First-principles data

Compound, Symmetry, System, Functional, Remark, Result
orthorhombic Zn3MgS4, "Pmm2, no. 25", "ε_biax = +3% in the (001) plane, all other strains zero", DFT-LDA, -, "hole mass (harmonic mean over directions) 0.448 m_e; energy relative to the unstrained cell 17.23 meV/atom; mean in-plane stress, positive in tension 4.362 GPa"
trigonal Zn3HgTe4, "P3m1, no. 156", -1.5% equibiaxial strain in (11-20), DFT (PBEsol), -, "hole mass (harmonic mean over directions) 0.150 m_e; energy relative to the unstrained cell 3.981 meV/atom; mean in-plane stress, positive in tension -1.254 GPa"
orthorhombic Ge2N2O, "Cmc21, no. 36", "ε_biax = -3% in the (010) plane, all other strains zero", DFT (PBE), doubtful, hole mass (harmonic mean over directions) 1.444 m_e; energy relative to the unstrained cell 19.14 meV/atom
orthorhombic Ti2LaNaO6, "Amm2, no. 38", -, AM05, doubtful, hole mass (harmonic mean over directions) 1.333 m_e